DFT results

SrRu$_{2}$As$_{2}$ (space group I4/mmm) by r2SCAN → γ (most stable face and termination) 0.47 J m-2, work function of the most stable termination of the lowest-energy surface 3.43 eV
Nb$_{4}$MoGe$_{5}$Sb$_{5}$ (space group P4/n) by r2SCAN → enthalpy of formation -0.29 eV atom⁻¹
CuScHf$_{2}$N$_{4}$ (space group P$\bar{3}$m1) by the RPA on the rivals' mixture (on r2SCAN's orbitals) → RPA energy relative to competing phases 18 meV/atom
TaNi$_{5}$PtTe$_{2}$ (space group C2/m), (100) slab, treated as non-magnetic by r2SCAN → WF 4.29 eV
ScMoB4 (space group Pbam) by r2SCAN → mass density 5.17 g/cm^3, energy relative to competing phases 121 meV/atom, cohesive energy per atom 6.39 eV atom⁻¹
Ca$_{2}$OsO$_{6}$ (space group P4$_{2}$/mnm) by r2SCAN → atomic volume 13.7 Å3/atom
beta-gallium germanium telluride by r2SCAN+D4 → atomic volume 27.9 Å3/atom
KBa$_{11}$Mn$_{23}$BP$_{24}$ (space group Cm) by r2SCANh → calculated energy gap 1.01 eV